First-principles data

crystal  space group  case  method  remark  result
TiAs  P63/mmc  r2SCAN structure  DFT-PBEsol  -  ρ₀λ product along a (constant mean free path approximation) 22.1 ×10⁻¹⁶ Ω m²; ρ₀λ product along c (constant mean free path approximation) 32.1 ×10⁻¹⁶ Ω m²; ρ0λ from the directionally averaged conductivity in the constant-mean-free-path approximation 24.6 ×10⁻¹⁶ Ω m²
Ta3Bi2S6  P63/mcm  r2SCAN structure  LAK + Boltzmann transport with a constant mean free path  the same calculation in r2SCAN missed its lab check  ordinary RH at 295 K (H ∥ a, low-field limit, negative if electron-like) 9.18 ×10⁻¹⁰ m³/C; ordinary weak-field Hall coefficient at 295 K with the field along the c axis (negative for electron-like carriers) 27.2 ×10⁻¹⁰ m³/C; 295 K ordinary Hall coeff. (low field, avg. over directions, − for electrons, + for holes) 15.2 ×10⁻¹⁰ m³/C
Zr(NMe2)4 adsorbed on amorphous InGaZnO4 with 6.9 OH per nm²  -  coverage 0.86 per nm², intact  r2SCAN+rVV10  one small patch, and a learned potential made the glass; the surface is metastable, as it has a lower form; at best metastable, as a reacted form is lower in r2SCAN+rVV10  length of the shortest adsorbate-to-surface Zr-O bond 2.20 Å; length of the shortest adsorbate-to-surface N-Ga bond 2.00 Å; d_min(H···N) for O-H···N hydrogen bonds donated by the surface 1.61 Å; largest change in zirconium-nitrogen bond length on adsorption 0.214 Å; largest change in carbon-nitrogen bond length on adsorption 0.030 Å
Al2O3/4H-SiC(0001) interface  -  Al atom (bonded to 4 O at 1.81 to 2.27 Å, 2 C at 2.12 to 2.33 Å and 1 Si at 2.49 Å; 2.3 Å from the defect's centre; 0.8 Å into the amorphous Al2O3 from the interface at the C face (000-1) of 4H-SiC) at a C dangling bond (backed by three Si) (charge -1; 0.9 Å into the 4H-SiC from the interface at the C face (000-1) of 4H-SiC) in a stack  r2SCAN ΔSCF on HSE06 geometries  atoms' shifts narrowly missed their lab check; one small model of the interface; the frozen core made Al's shifts 12% off in test molecules  Al 2p XPS peak shift toward higher binding energy from the average position inside the amorphous Al2O3 before the defect is introduced -1.19 eV
Zn interstitial in a-Al2SiO5  -  charge 0, mean over cells' lowest sites  r2SCAN+rVV10 on r2SCAN geometries  not checked against measurements; a learned potential made the glass  formation energy with μ_Zn = E(bulk Zn) 1.53 eV; dissolution energy with respect to a free Zn atom -0.15 eV
Si(OEt)4 adsorbed on bare anatase TiO2(101)  -  coverage 0.52 per nm², reacted: split into SiC6H15O3 (on O and Ti) and C2H5O (on Ti), 1 Si-O bond opened  ωB97M-V//r2SCAN+rVV10  not checked against measurements; other products may be lower  adsorption energy with surface reaction, referenced to the gas-phase molecule (exothermic negative) -2.34 eV
Sn on Ga's site with added H near the interface of amorphous Al2O3 on amorphous InGaZnO4  -  0.6 Å into the amorphous InGaZnO4 from interface 1  DFT-r2SCAN  one site in one model; one charge is only metastable; includes a wider rearrangement of the stack; the same calculation in HSE06 missed its lab check  ε(+2/+1) − E_VBM, a-InGaZnO4 2.79 eV
clean Cu(111)  -  ordered monolayer of the thiol C10H5F17S (R-SH → RS* + ½ H2, R = 1H,1H,2H,2H-perfluorodecyl), 3.04 molecules per nm², 1 per cell  optB88-vdW on rev-vdW-DF2 geometries  not checked against measurements; without the metal adatoms that real thiolates bind  per-molecule reaction energy ΔEr (from the uncoated surface and gaseous reactant, ΔEr < 0 favorable) -2.32 eV
surface reaction TiCpCl3(ads) + AlI2(ads) → TiCpCl2(ads) + AlClI2(ads) on Al-terminated Al3Ti(110)  -  -  RPBE//rev-vdW-DF2  the program warned about an electronic state; the path may rise further; only an estimate, as no saddle converged  activation energy relative to the separately adsorbed reactants 0.41 eV
the gas-phase dissociative electron attachment e⁻ + Al(SiH3)Cl → Al(SiH3)⁻ + Cl  -  -  ωB97M-V//ωB97X-D3(BJ)  not checked against measurements  thermochemical threshold at 0 K 3.14 eV
wurtzite BeO  P63mc  B on O's site  DD-RSH-CAM  an unsure finite-size correction; the host's gap may be too wide  transition level (+5/+3) above Ev 3.49 eV; transition level (+5/+3) below Ec 8.18 eV
Σ31 (7-32)[11-2] symmetric tilt grain boundary in CsCl-type NiAl  -  -  LAK + Landauer transport  the same calculation in r2SCAN missed its lab check on pure metals' clean boundaries; a lower structure may exist  specific resistance (resistance × area) 0.576 fΩ m²; average electron reflection coefficient 37.0 %; Landauer conductance per unit area 0.6429 ×10¹⁵ S/m²
gaseous [GaH2Me]2  -  -  PBE0-D3(BJ)  -  permanent electric dipole moment 0.01 D; E(HOMO) -8.06 eV; calculated HOMO-LUMO energy gap 7.45 eV; ZPE 267.0 kJ/mol; S°_298 384 J/(mol K); harmonic IR peak position of the most intense band 1318 cm-1
wolfram  Im-3m  -  RPBE on rescaled r2SCAN geometries  not checked against measurements  bulk ballistic conductance per unit area along [011] at 300 K 0.819 ×10¹⁵ S/m²
Ti atom occupying an Ta site in amorphous Ta36Si14N50  -  mean over sites  PBEsol on r2SCAN geometries  not checked against measurements; a learned potential made the glass; only 1 site gave a value; sites were chosen for an easy hop of the host's atom  energy gained on bringing a Ta vacancy from far away to a neighbouring site -0.26 eV; migration barrier into a neighboring Ta vacancy 0.75 eV; difference in vacancy-mediated diffusion activation energy from Ta self-diffusion, taken as barrier difference less vacancy binding energy 0.03 eV
non-crystalline In–Ga–Zn oxide with [In]:[Ga]:[Zn] = 2:2:1  -  In atom (bonded to 6 O; 2.67 Å from the defect) at interstitial H (charge +1; as a hydroxyl; nearest metals Ga at 2.3 Å, Ga at 2.5 Å, Ga at 2.6 Å, In at 2.7 Å and In at 3.5 Å)  HSE06 on r2SCAN geometries  such values missed their lab check, which had only other elements; a learned potential made the glass; includes a lasting rearrangement of the glass  quadrupole coupling constant C_Q of ¹¹⁵In -192 MHz